## rhombohedral Al3B4N7 [R3m], C substitutional on N (site 5 of 7), dopant: C, 4.76%
DFT (r2SCAN) results
total spin magnetic moment of the cell: 1 Bohr magnetons
largest atomic spin magnetic moment: 0.344 Bohr magnetons

## rhombohedral Al4As3Ga3P4 [R3m], S substitutional on P (site 2 of 4), 1/12 substitution
r2SCAN+rVV10 results
remark: doubtful
total spin magnetic moment of the cell: 0.255 Bohr magnetons
largest atomic spin magnetic moment: 0.017 Bohr magnetons